DFT results

formula & space group & theory & remark & E − E_rocksalt [meV/atom] \\
\hline
germanium(II) telluride (GeTe) & Pnma & PET-OMat-S (machine-learned potential) & doubtful: it includes the strain energy of another functional's geometry & -8.78 \\
wurtzite cadmium(II) telluride & P63mc & PET-MAD-S 1.6 (machine-learned potential) & - & -160.8 \\
zinc-blende magnesium monosulfide & - & PBEsol & - & 78.26 \\
silver monochloride (AgCl) & P63mc & WC & - & 21.93 \\
WC-type NbN & P-6m2 & WC & doubtful: it includes the strain energy of another functional's geometry & -167.9 \\
yttrium(III) phosphide (YP) & F-43m & r2SCAN & doubtful: it includes the strain energy of another functional's geometry & 554.7 \\
zirconium(IV) carbide (ZrC) & P-6m2 & WC & doubtful: it includes the strain energy of another functional's geometry & 737.9 \\
stannous selenide (SnSe) & Pm-3m & PET-OMAD-S (machine-learned potential) & - & 211.2 \\